Computed values

| Crystal | Space group | System | Method | Remark | Result | observed |
|---|---|---|---|---|---|---|
| cubic cesium lead iodide | - | - | PBEsol | - | reciprocal of the direction-averaged inverse hole effective mass 0.115 m_0 | - |
| Ge3N8Si3 | R3 | +0.75% uniaxial strain along [0001] | PBE | doubtful | reciprocal of the direction-averaged inverse hole effective mass 1.335 m_0 | - |
| thallium chloride (TlCl) | Cmcm | +1% biaxial strain in the (100) plane | PBEsol | - | reciprocal of the direction-averaged inverse hole effective mass 0.469 m_0; E_strained − E_unstrained 0.491 meV/atom; mean in-plane normal stress in the tension-positive convention 0.311 GPa | unstrained TlCl (Pm-3m): hole mass 0.98 m_e (along perpendicular to [100], polaron mass, X point, perpendicular to 100, cyclotron resonance) |
| karrooite (magnesium dititanate) | - | -1% biaxial strain in the (100) plane | optB88-vdW | doubtful | reciprocal of the direction-averaged inverse hole effective mass 1.033 m_0 | - |
| InO3P | R3m | - | LDA | - | reciprocal of the direction-averaged inverse hole effective mass 0.936 m_0; C11 173.3 GPa; C12 57.91 GPa; C13 76.19 GPa; C33 235.0 GPa | - |
| BiInSb4Te9 | - | 2D slab, -0.8% biaxial strain in its plane | PBEsol | - | reciprocal of the direction-averaged inverse hole effective mass 0.345 m_0; E_strained − E_unstrained 0.977 meV/atom; mean in-plane 2D stress (positive = tensile) -0.621 N/m | - |
| erniggliite (As2S6SnTl2) | - | +2.4% biaxial strain in the (0001) plane, other dimensions held | PBE | - | reciprocal of the direction-averaged inverse hole effective mass 1.248 m_0; E_strained − E_unstrained 8.857 meV/atom; mean in-plane normal stress in the tension-positive convention 2.141 GPa | - |
| CdO6Si2Sn | C2/c | +2.4% biaxial strain in the (001) plane, other dimensions held | r2SCAN | - | reciprocal of the direction-averaged inverse hole effective mass 1.539 m_0; E_strained − E_unstrained 8.906 meV/atom; mean in-plane normal stress in the tension-positive convention 4.682 GPa | - |
| polar orthorhombic hafnium oxide | Pca21 | +2% uniaxial strain along [100] | AM05 | - | reciprocal of the direction-averaged inverse hole effective mass 2.133 m_0 | - |
| Ba2TiSnO6 (barium titanium tin oxide) | P4/mmm | -1% biaxial strain in the (110) plane | PBE | doubtful | reciprocal of the direction-averaged inverse hole effective mass 1.137 m_0 | - |
| cubic zinc-blende aluminum nitride | - | on the lattice of GaN | PBE | - | reciprocal of the direction-averaged inverse hole effective mass 0.596 m_0 | - |
| GaAl2As3 (gallium aluminum arsenide) | Imm2 | -3.6% uniaxial strain along [100], other dimensions held | LDA | - | reciprocal of the direction-averaged inverse hole effective mass 0.198 m_0; E_strained − E_unstrained 13.48 meV/atom; uniaxial stress σ (positive in tension) -5.495 GPa | - |
| MgZn4S5 | R3m | - | LDA | - | reciprocal of the direction-averaged inverse hole effective mass 0.430 m_0 | - |
| MgGe2Br6 | P-3m1 | - | rVV10 | - | reciprocal of the direction-averaged inverse hole effective mass 1.763 m_0; shear modulus (VRH average) 9.91 GPa; VRH Young's modulus 25.73 GPa; C11 46.53 GPa; C12 16.42 GPa | - |
| ScZnAlO4 (scandium zinc aluminum oxide) | R3m | - | PW91 | doubtful | reciprocal of the direction-averaged inverse hole effective mass 1.918 m_0 | - |
| Pb6SeTe5 | C2/m | +2.4% biaxial strain in the (100) plane | PBEsol | doubtful | reciprocal of the direction-averaged inverse hole effective mass 0.138 m_0 | - |